DFT results

Within DFT-r2SCAN, a Ga atom (bonded to 4 O at 1.85 to 1.87 Å) in amorphous InGaZnO₄ with a low mass density of 5.53 g cm⁻³ (defect-free quenched configuration #4) (remark: such values missed their lab check; a learned potential made the glass; the sign means little, as η is near 1) is found to have a ⁷¹Ga NMR quadrupolar coupling parameter C_Q of 7.4 MHz and an EFG asymmetry parameter η of 0.90.